Computed values

Ge2W in I4/mmm, #139 / TM (remark: doubtful: the cell isn't fully relaxed) / near-Fermi-level density of states (DOS, window half-width ≈ 0.2 eV): 0.258 states/eV per atom / average vF: 4.649 10⁵ m/s
beryllium in P63/mmc, #194, +5.4% shear strain between [0001] and [11-20] / revTPSS / near-Fermi-level density of states (DOS, window half-width ≈ 0.2 eV): 0.070 states/eV per atom / ħω_p (directional average): 5.814 eV / directionally averaged resistivity–mean free path product: 18.54 10⁻¹⁶ Ω m² / energy difference ΔE with respect to the unstrained lattice: 12.48 meV/atom / shear stress σs: 9.290 GPa
Pt2Au3 in R-3m, #166, +2% biaxial strain in the (0001) plane / HSEsol / near-Fermi-level density of states (DOS, window half-width ≈ 0.2 eV): 0.349 states/eV per atom / direction-averaged in-plane stress σip (positive for tension): 6.015 GPa
Ni2C in Pnnm, #58 / HSE06 / near-Fermi-level density of states (DOS, window half-width ≈ 0.2 eV): 0.165 states/eV per atom
HfZrMoCu in P4mm / HSE06 / near-Fermi-level density of states (DOS, window half-width ≈ 0.2 eV): 0.690 states/eV per atom / average vF: 4.607 10⁵ m/s
In2NAs in R3m, #160 / r²SCAN / near-Fermi-level density of states (DOS, window half-width ≈ 0.2 eV): 0.160 states/eV per atom / average vF: 3.676 10⁵ m/s / ħω_p (directional average): 1.902 eV / Drude ħω_p (ab-plane component): 2.098 eV / ħω_p,c: 1.432 eV / directionally averaged resistivity–mean free path product: 59.52 10⁻¹⁶ Ω m²
anti-ThCr2Si2-type La2BiO2 / r2SCAN+D4 / near-Fermi-level density of states (DOS, window half-width ≈ 0.2 eV): 0.152 states/eV per atom
MgTiZnGa in Pmmm, #47 / PBEsol / near-Fermi-level density of states (DOS, window half-width ≈ 0.2 eV): 0.453 states/eV per atom / average vF: 4.359 10⁵ m/s / VRH shear modulus G: 62.20 GPa / Young's modulus (Voigt–Reuss–Hill average): 152.8 GPa / ħω_p (directional average): 4.180 eV / directionally averaged resistivity–mean free path product: 14.98 10⁻¹⁶ Ω m²
V4Ga2CN in P-3m1, #164 / WC (remark: doubtful: the average over energy may be far from the value at the Fermi level itself, and can even change the other way) / near-Fermi-level density of states (DOS, window half-width ≈ 0.2 eV): 0.637 states/eV per atom
CaCuGe in P-6m2, #187, on the lattice of SrCuGe / WC / near-Fermi-level density of states (DOS, window half-width ≈ 0.2 eV): 0.533 states/eV per atom / average vF: 5.701 10⁵ m/s
MoVW2 in F-43m, #216 / HSEsol / near-Fermi-level density of states (DOS, window half-width ≈ 0.2 eV): 0.331 states/eV per atom / average vF: 8.602 10⁵ m/s
TiRh2Al3 in P4/mmm, #123, +1.5% biaxial strain in the (001) plane / PBEsol / near-Fermi-level density of states (DOS, window half-width ≈ 0.2 eV): 0.402 states/eV per atom / energy difference ΔE with respect to the unstrained lattice: 4.441 meV/atom / direction-averaged in-plane stress σip (positive for tension): 3.428 GPa
NiAs-type aluminium arsenide / r²SCAN / near-Fermi-level density of states (DOS, window half-width ≈ 0.2 eV): 0.161 states/eV per atom / average vF: 7.124 10⁵ m/s
phi-AgIn2 in I4/mcm, #140, -3% biaxial strain in the (110) plane / r²SCAN / near-Fermi-level density of states (DOS, window half-width ≈ 0.2 eV): 0.366 states/eV per atom / direction-averaged in-plane stress σip (positive for tension): -1.759 GPa
YMgRh2Ge2 in P-3m1, #164 / PBEsol / near-Fermi-level density of states (DOS, window half-width ≈ 0.2 eV): 0.435 states/eV per atom / VRH shear modulus G: 56.92 GPa / Young's modulus (Voigt–Reuss–Hill average): 146.9 GPa / c11: 231.0 GPa / c12: 95.36 GPa / c13: 65.92 GPa
V6AlGa in Pm-3, #200 / r²SCAN / near-Fermi-level density of states (DOS, window half-width ≈ 0.2 eV): 1.735 states/eV per atom
Pd2In2Sn in P-3m1, #164 / r²SCAN / near-Fermi-level density of states (DOS, window half-width ≈ 0.2 eV): 0.240 states/eV per atom / ħω_p (directional average): 5.324 eV / Drude ħω_p (ab-plane component): 5.945 eV / ħω_p,c: 3.785 eV / directionally averaged resistivity–mean free path product: 17.71 10⁻¹⁶ Ω m² / product of resistivity and electron mean free path in the ab plane: 14.47 10⁻¹⁶ Ω m²
YbNi2Si2 in I4/mmm, #139, -1.5% biaxial strain in the (100) plane / HSE06 / near-Fermi-level density of states (DOS, window half-width ≈ 0.2 eV): 0.487 states/eV per atom / energy difference ΔE with respect to the unstrained lattice: 4.724 meV/atom / direction-averaged in-plane stress σip (positive for tension): -3.546 GPa
Zn4SSe2Te in Cmmm, #65 / PBEsol / near-Fermi-level density of states (DOS, window half-width ≈ 0.2 eV): 0.263 states/eV per atom / VRH shear modulus G: 33.00 GPa / Young's modulus (Voigt–Reuss–Hill average): 87.04 GPa / Poisson's ratio from the Hill-averaged bulk and shear moduli: 0.319 / vL (polycrystal): 4.396 km/s / aggregate shear-wave velocity VS: 2.267 km/s
ScTaMo4 in F-43m, #216 / WC / near-Fermi-level density of states (DOS, window half-width ≈ 0.2 eV): 0.508 states/eV per atom
Hf4PtPd in P4/mmm, #123, +2.4% uniaxial strain along [001] / LDA / near-Fermi-level density of states (DOS, window half-width ≈ 0.2 eV): 0.542 states/eV per atom / σ (uniaxial, tension positive): 2.133 GPa
HfAgNiCu in Pmmm, #47 / LDA (VWN) / near-Fermi-level density of states (DOS, window half-width ≈ 0.2 eV): 0.610 states/eV per atom / average vF: 4.440 10⁵ m/s
TaNb2N3 in P4/mmm, #123 / optB86b-vdW / near-Fermi-level density of states (DOS, window half-width ≈ 0.2 eV): 0.780 states/eV per atom
TaCo2As2 in P-3m1 / optB86b-vdW / near-Fermi-level density of states (DOS, window half-width ≈ 0.2 eV): 0.670 states/eV per atom
IrAuSn4 in P4/mmm, #123 / HSE06 / near-Fermi-level density of states (DOS, window half-width ≈ 0.2 eV): 0.324 states/eV per atom
Sc3RuAg2 in P4/mmm, #123, +1% uniaxial strain along [001] / LAK / near-Fermi-level density of states (DOS, window half-width ≈ 0.2 eV): 0.640 states/eV per atom / energy difference ΔE with respect to the unstrained lattice: 0.556 meV/atom / σ (uniaxial, tension positive): 0.701 GPa
ZrS in P4/nmm, +0.8% biaxial strain in the (110) plane / TM / near-Fermi-level density of states (DOS, window half-width ≈ 0.2 eV): 0.687 states/eV per atom / energy difference ΔE with respect to the unstrained lattice: 2.263 meV/atom / direction-averaged in-plane stress σip (positive for tension): 2.458 GPa
Si2Se in Cmcm, #63, at 2 GPa / LDA / near-Fermi-level density of states (DOS, window half-width ≈ 0.2 eV): 0.053 states/eV per atom
TiMo2N in P4/nmm, #129 / LDA / near-Fermi-level density of states (DOS, window half-width ≈ 0.2 eV): 0.580 states/eV per atom
corundum divanadium trioxide in R-3c, #167, -3% biaxial strain in the (10-10) plane / vdW-DF-cx / near-Fermi-level density of states (DOS, window half-width ≈ 0.2 eV): 0.419 states/eV per atom / spin polarization near EF: 40.26 % / maximum local spin moment: 0.947 μ_B; vs experiment: unstrained V2O3 (R-3c): ordered moment 1.2 μB (for V)
HfNbMo3 in R3m, #160, on the lattice of TaNbMo3 / r²SCAN / near-Fermi-level density of states (DOS, window half-width ≈ 0.2 eV): 0.667 states/eV per atom / ħω_p (directional average): 6.032 eV / Drude ħω_p (ab-plane component): 6.245 eV / ħω_p,c: 5.582 eV / directionally averaged resistivity–mean free path product: 8.463 10⁻¹⁶ Ω m² / product of resistivity and electron mean free path in the ab plane: 7.566 10⁻¹⁶ Ω m²
PtInF6 in C2/m, #12 / LDA (remark: doubtful: the average over energy may be far from the value at the Fermi level itself, and can even change the other way) / near-Fermi-level density of states (DOS, window half-width ≈ 0.2 eV): 0.620 states/eV per atom